BaMg2AgGe (I4mm) was studied in BLYP (remark: doubtful: it includes the strain energy of another functional's geometry), where its formation energy from the elements equals -0.45 eV atom⁻¹. TaC (tantalum monocarbide) (P-62m) (keeping the TaN lattice) was studied in hybrid DFT (HSE06) (remark: without LO-TO splitting), where its top zone-centre optical mode equals 921 cm^-1. ordered Ba0.5Sr0.5HfO3 (Imm2) was studied in hybrid DFT (HSE06), where its calculated band-gap energy equals 5.49 eV. Within hybrid DFT (HSE06), Hf2AlC (R3m) is found to have an electronic DOS in a window of about ±0.2 eV centered on the Fermi energy of 0.203 states/eV per atom and an average electron speed at the Fermi level of 7.057 10⁵ m/s. Within PET-MAD-S 1.6+D3(BJ) (machine-learned potential), AgCuGa2Te3S (Cm) (biaxially strained by +1.5% in the (001) plane) (remark: without LO-TO splitting) is found to have a top zone-centre optical mode of 303 cm^-1. KLi2VO4 (I-42m) was studied in r2SCAN+rVV10, where its formation energy from the elements equals -2.48 eV atom⁻¹. MgWS4 (P2/c) (-3% biaxial strain in the (100) plane) was studied in DFT (r2SCAN), where its calculated minimum direct energy gap equals 0.259 eV. Ba4Au (Pm-3m) was studied in vdW-DF-C09, where its volume per atom equals 49.1 Å³ per atom.